Simulation summary

r2SCAN run on Cu (space group Fm3̄m), cleavage through a sheet of Si on Cu sites in the (111) plane, 4.52 Si per nm² or 1 per 4 primitive cells of the plane, neutral cell, cut between atomic planes 2.06 Å apart, with Si on the relaxed surface after cleaving finished: workfunction (of the face with Si) = 4.83 eV
transition-state theory on RPBE//r2SCAN+rVV10 run on unpassivated, adsorbate-free Si(001) surface, 2×1, reaction SiHCl3(g) → SiCl3* + H* (dissociative adsorption) at neighbouring atoms of two dimers in one row (bare Si and bare Si), 2.36 nm² cell (remark: r2SCAN+rVV10 missed its lab check on barriers; the path was followed in a higher electronic state) finished: decadic logarithm of the rate per available site in 1/s, from the gas phase over the barrier, at 1 Torr and 400 °C = -2.8, decadic logarithm of the rate per available site in 1/s, from the gas phase over the barrier, at 1 Torr and 600 °C = -1.8, decadic logarithm of the rate per available site in 1/s, from the gas phase over the barrier, at 1 Torr and 800 °C = -1.1, decadic logarithm of the rate per available site in 1/s, from the gas phase over the barrier, at 1 Torr and 1000 °C = -0.6
r2SCAN+rVV10 run on α-cristobalite SiO2(101) with 4.9 Si-H per nm², reaction Si-H* + SiMe3(NMe2) → Si-SiMe3* + HNMe2 (SiMe3(NMe2) = (dimethylamino)trimethylsilane), 1.63 nm² cell finished: H–N separation at the saddle point for the bond that forms = 1.03 Å, Si-Si separation at the saddle point (bond formed in the reaction) = 3.11 Å, Si–H separation at the saddle point for the bond that breaks = 2.42 Å, lower bound on the imaginary frequency along the reaction coordinate at the transition state = 40 cm^-1
rev-vdW-DF2//r2SCAN+rVV10 run on hydroxylated m-ZrO₂(1̄11) slab carrying 4.5 bridging OH per nm², reaction O-H* + Hf(MeCp)2Me(OMe) → O-Hf(MeCp)2(OMe)* + CH4 (Hf(MeCp)2Me(OMe) = methoxo(methyl)bis(methylcyclopentadienyl)hafnium), 1.33 nm² cell (remark: r2SCAN+rVV10 missed its lab check on barriers; other bonds change too) finished: saddle-point energy relative to the isolated reactants = -0.62 eV
HSE06 run on m-HfO₂, Hf-site La, charge 0, spin 1/2, about C1 symmetry, nucleus: La with 7 O at 2.24 to 2.44 Å, part of the defect, 2.36 Å from the atom with the most spin finished: site spin magnetisation (Voronoi-cell integration) = 0.024 electrons, atomic s spin population ρs (PAW sphere) = 0.003 electrons, PAW-sphere p spin population of the atom = 0.016 electrons, d-projected spin magnetization within the atom's PAW sphere = 0.003 electrons, f-orbital spin population in the atom's PAW sphere = 0.003 electrons
HSE06 run on interstitial H in amorphous In-Ga oxide (In:Ga = 1:2), Fermi level at the conduction band minimum, against ½H2 (remark: a learned potential made the glass; not checked against measurements) finished: standard deviation over samples of the formation energy at the most stable site, charge +1 = 0.13 eV, standard deviation across samples of the formation energy at the most stable site in charge state -1 (hydride only for charge -1) = 0.11 eV
PBEsol on r2SCAN+rVV10 geometries run on free-standing TiO₂ in the rutile structure (P42/mnm, (001) slab, thickness = 3 cation layers), bare, held to its symmetry (remark: not checked against measurements; these methods wrongly put other TiO2 phases below rutile; keeps its phase only while its symmetry is held) finished: ΔE vs. bulk rutile (P42/mnm) = 1819.0 meV per cation
ωB97M-V//ωB97X-D3(BJ) run on gaseous CFClI, name: chlorofluoroiodomethyl radical finished: positive-ion energy change on relaxing from the neutral's geometry = -0.80 eV, negative-ion energy change on relaxing from the neutral's geometry = -1.33 eV
LAK on r2SCAN geometries run on InGaZnO₄ in a low-density amorphous state at 5.24 g/cm³, O atom (bonded to 1 In and 2 Ga at 1.89 to 2.10 Å), defect-free, quenched sample 7 (remark: such values missed their lab check; a learned potential made the glass) finished: ¹⁷O quadrupolar coupling constant C_Q = 5.34 MHz
HSE06 + transition-state theory with a kT/h prefactor run on an O vacancy near the interface of amorphous HfO2 on amorphous In2O3, 5.4 Å into the amorphous HfO2 from interface 1, total charge +2, reaction: H in the O vacancy + H on a nearby anion → the vacancy + H2 (remark: one path at one site in one model; an end point may not be fully relaxed; may include a change elsewhere in the stack; more than one step, with one saddle converged; not checked against measurements) finished: decadic logarithm of the forward rate constant in 1/s, corrected for zero-point energy, at 125 °C = -0.5, decadic logarithm of the forward rate constant in 1/s, corrected for zero-point energy, at 400 °C = 5.2, log10 of the reverse-reaction rate per second with zero-point vibrational energy correction, 125 °C = 8.0, log10 of the reverse-reaction rate per second with zero-point vibrational energy correction, 400 °C = 10.2
ωB97X-D3(BJ) run on gaseous Ru(EtCp)Et(CO)⁻, doublet, rearranged, anion of: carbonyl(ethyl)(ethylcyclopentadienyl)ruthenium finished: zero-point energy = 5.780 eV
PBEsol ΔSCF on r2SCAN+rVV10 geometries run on bare (0001)-oriented ruthenium surface, S atom (in C4H9S; bonded to C, and to 3 Ru of the surface) of reacted BuSH (split into C4H9S (on Ru) and H (on Ru)), coverage 0.99 per nm² (remark: its lab check passed, but had no case like this; other products may be lower) finished: S 2p3/2 binding energy (referenced to the Fermi level, calibrated to one measured line) = 162.88 eV
HSE06 on r2SCAN+rVV10 geometries run on wurtzite AlN with La on 16.7% of the cation sites, (0001) film at 0% biaxial strain, one quasi-random Al40La8N48 cell, uniform polarization reversal through the layered hexagonal structure (remark: not checked against measurements) finished: ΔEsw (switching barrier) = 431.5 meV per formula unit
PBEsol on HSE06 geometries run on wurtzite AlN (space group P6₃mc), complex of the Al vacancy and a H interstitial, charge -1, spin 1/2, about Cs symmetry, nucleus: N with 4 Al at 1.89 to 1.90 Å, 2.88 Å from the atom with the most spin finished: a_iso(¹⁴N) = 2.79 MHz, axial part b of the ¹⁴N hyperfine interaction (A∥ = a_iso + 2b) = 2.19 MHz, site spin magnetisation (Voronoi-cell integration) = 0.041 electrons
HSE06 (partly with r2SCAN force constants) + T-matrix and Boltzmann transport run on diamond-cubic Ge (space group Fd3̄m), Al interstitial, charge +1, no free-carrier scattering, 1e20 defects/cm³ (remark: the same calculation in r2SCAN missed its lab check on dopants that give free carriers; from a small supercell, whose images affect the defect strongly) finished: κL at 200 K = 66.6 W m⁻¹ K⁻¹, κL at 400 K = 35.1 W m⁻¹ K⁻¹, κL at 600 K = 24.2 W m⁻¹ K⁻¹
DD-r2SCAN run on zinc-blende AsGa (space group F4̄3m), Ga-site Hf, net spin 0 μB at charge +1 and 1 μB at charge 0 (remark: such barriers missed their lab check, and real ones can be far lower) finished: classical electron capture barrier at charge +1 from the configuration coordinate diagram = 0.00 eV, Marcus activation energy for electron capture by the defect in charge state +1 = 0.00 eV